crystal, system, functional, remark, mean effective coordination number of Al, mean bond length of Al [Å], mean Bader charge of Al [e], shortest distance from Al to H [Å], mean change in the bond vectors far from the dopants [Å]
freestanding (101)-oriented tetragonal ZrO2 (P42/nmc) thin film with a thickness of 6 cation layers, "indexed on a 3.6 × 3.6 × 5.2 Å cell, bare, doped with 1 Al for Zr and 1 interstitial H per 45 Å² cell, dopants in the second cation layer", r2SCAN+rVV10, not checked against measurements, 4.6, 1.852, 2.50, 2.16, 0.03